Within r2SCAN+rVV10, tetragonal RbNaSr2Ru6As6 (P4mm) is found to have a G of 29 GPa and a Young's modulus of 73 GPa.

Within r2SCAN+U, orthorhombic NaLaCo2O5 (Pnma) is found to have a mass density of 5.91 g/cc and an E_compound − E_competing phases of 30 meV per atom.

tetragonal NbVCo2Si2 (P-4m2) was studied in DFT (r2SCAN), where its G equals 117 GPa and its Young's modulus equals 294 GPa.

Within DFT (r2SCAN), tetragonal Ca2Ru2Al2B (P4/mmm) is found to have a formation energy per atom of -0.48 eV atom⁻¹.

Within DFT (r2SCAN), the (001) surface of LuSBr (Pmmn) is found to have an IP of 7.08 eV.

CsCl-type HfCo was studied in r2SCAN, from the Fermi surface, where its mean plasma energy ħω_p equals 4.70 eV.

Within r2SCAN+rVV10, Pd15Se2 (P-4m2) is found to have a formation energy per atom of -0.06 eV atom⁻¹.

Within an optimally tuned hybrid with spin-orbit coupling, monoclinic Mg2Sn2AsP3 (C2) is found to have a theoretical VBM–CBM gap of 2.00 eV.

trigonal KNa13Ra7Ba14Hg7As14S14 (P3) was studied in DFT (r2SCAN), where its theoretical VBM–CBM gap equals 1.30 eV.

orthorhombic BaYAuTe3 (Cmcm) was studied in r2SCAN+rVV10, where its formation energy per atom equals -1.45 eV atom⁻¹.

Within r2SCAN, with a core hole, Ca2Ge4O9 (P-1) (element: Ge) is found to have an average Ge 3d5/2 binding energy (core-hole method) of 29.52 eV and a largest Ge 3d5/2 core-level shift between any two sites of 0.28 eV.

TaVMo4 (Cmmm) was studied in DFT (r2SCAN), where its average vacancy-set energy equals 3.88 eV.

Within RPBE, trigonal LiNi2Sn2 (P-3m1) is found to have a RPBE ΔE_ads(*H) of -0.11 eV, an E_ads of OH (RPBE) of -0.30 eV and a ΔE_H* − ΔE_OH* from RPBE of 0.19 eV.

A Ne(i) center in monoclinic Ba5SrO6 (C2/m) was studied in the study of a defect (r2SCAN, against HSE06's band edges), where its defect formation energy at mid-gap under the most favorable growth conditions equals 1.96 eV and its energy to form the interstitial from its elemental reservoir at a mid-gap Fermi level equals 1.96 eV.

Within DFT (r2SCAN), orthorhombic Sr2Ga (Pnma) is found to have a formation energy per atom of -0.31 eV atom⁻¹.

Within r2SCAN+rVV10, the (010) surface of orthorhombic B2AsP (Pmc2_1) is found to have an IP of 4.85 eV.